Calculated properties

- YNiCu2Ga4 (space group R-3m, rhombohedral): r2SCAN interband imaginary permittivity ε″ at 0.5 eV 78, interband imaginary permittivity ε″ at 0.75 eV 37, interband imaginary permittivity ε″ at 1 eV 18, interband imaginary permittivity ε″ at 1.25 eV 14, interband imaginary permittivity ε″ at 1.5 eV 13, interband imaginary permittivity ε″ at 2 eV 17
- Y3Ag (space group P4/mmm, tetragonal): r2SCAN interband imaginary permittivity ε″ at 0.5 eV 42, interband imaginary permittivity ε″ at 0.75 eV 28, interband imaginary permittivity ε″ at 1 eV 27, interband imaginary permittivity ε″ at 1.25 eV 22, interband imaginary permittivity ε″ at 1.5 eV 18, interband imaginary permittivity ε″ at 2 eV 13
- ZrRhGe2 (space group Pbam, orthorhombic): r2SCAN interband imaginary permittivity ε″ at 3 eV 15, interband imaginary permittivity ε″ at 5 eV 13
- Sr5LaAg6 (space group Immm, orthorhombic): r2SCAN interband imaginary permittivity ε″ at 0.5 eV 59, interband imaginary permittivity ε″ at 0.75 eV 17, interband imaginary permittivity ε″ at 1 eV 8.9, interband imaginary permittivity ε″ at 1.25 eV 5.4, interband imaginary permittivity ε″ at 1.5 eV 4.2, interband imaginary permittivity ε″ at 2 eV 7.2
- CsCl-type YbMg: r2SCAN interband imaginary permittivity ε″ at 0.5 eV 83, interband imaginary permittivity ε″ at 0.75 eV 48, interband imaginary permittivity ε″ at 1 eV 30, interband imaginary permittivity ε″ at 1.25 eV 17, interband imaginary permittivity ε″ at 1.5 eV 12, interband imaginary permittivity ε″ at 2 eV 9.8
- CaMg2Rh (space group Cmcm, orthorhombic): r2SCAN interband imaginary permittivity ε″ at 0.5 eV 111, interband imaginary permittivity ε″ at 0.75 eV 46, interband imaginary permittivity ε″ at 1 eV 26, interband imaginary permittivity ε″ at 1.25 eV 20, interband imaginary permittivity ε″ at 1.5 eV 19, interband imaginary permittivity ε″ at 2 eV 13
- Au8Zn2Al (space group C2/m, monoclinic): r2SCAN interband imaginary permittivity ε″ at 0.5 eV 103, interband imaginary permittivity ε″ at 0.75 eV 54, interband imaginary permittivity ε″ at 1 eV 36, interband imaginary permittivity ε″ at 1.25 eV 28, interband imaginary permittivity ε″ at 1.5 eV 21, interband imaginary permittivity ε″ at 2 eV 13
- CaAu2Ga (space group Pnma, orthorhombic): r2SCAN interband imaginary permittivity ε″ at 3 eV 11, interband imaginary permittivity ε″ at 5 eV 5.9